How well do first-principles methods describe 39R-SiC (R3m)?

Lattice constant a: lab: 3.08 Å (33R); 3.079 Å (α-SiC XIV, rhombohedral, hexagonal axes) | calculated: PBEsol 3.081 Å; PBE 3.095 Å
Lattice constant c: lab: 82.94 Å (33R); 83.1 Å (33R); 82.96 Å (33R); 98.11 Å (α-SiC XIV, rhombohedral, hexagonal axes) | calculated: PBEsol 98.23 Å; PBE 98.69 Å